First-principles data

TaWNb2C4 (P3m1) was studied in SOGGA, where its DOS within ~0.2 eV of E_F equals 0.630 states/eV per atom.

Within MS0, Hf₄RhAu (#123) is found to have a DOS within ~0.2 eV of E_F of 0.521 states/eV per atom.

Within PBEsol, Mo₄N₃ (#166) (remark: without LO-TO splitting) is found to have an ω_max(Γ) of 650 cm-1.

Within PET-OMat-S (machine-learned potential), NaLiZnO₂ (#156) is found to have an average lattice thermal conductivity at room temperature of 4.853 W m-1 K-1, a κ_ph(300 K) perpendicular to the c axis of 5.663 W m-1 K-1, a c-axis phonon thermal conductivity κ_ph at room temperature of 3.232 W m-1 K-1 and an average lattice thermal conductivity of the isotopically pure crystal at room temperature of 4.920 W m-1 K-1.

VFeF₆ (#148) was studied in MACE-MPA-0 (machine-learned potential), where its bulk modulus B equals 27 GPa.

Within BLYP, Nb2AsP (Imm2) is found to have a DOS within ~0.2 eV of E_F of 0.229 states/eV per atom and an average Fermi velocity of 2.866 10⁵ m/s.

Within MS0, Al₃B₂As₅ (#44) is found to have an average volume per atom of 19 A^3/atom.

Experiment gives CaF2 (Fm-3m) a thermal conductivity of 9.7 W/(m K) (Kodak Irtran 3). alpha-calcium fluoride was studied in PBEsol, where its lowest zone-center optical phonon frequency (negative if imaginary) equals 249.0 cm-1, its average lattice thermal conductivity at room temperature equals 8.802 W m-1 K-1 and its average lattice thermal conductivity of the isotopically pure crystal at room temperature equals 8.841 W m-1 K-1.